DFT results

HSE06 gives W_In with added H near the a-Al2O3/a-In3GaZn2O8 interface (2.5 Å into the amorphous In3GaZn2O8 from interface 1) (remark: one site in one model; a metastable level; the glass itself may hold the carrier; includes a wider rearrangement of the stack; this method missed its lab check) a transition level above valence band of amorphous In3GaZn2O8 (+3/+2) of 1.91 eV.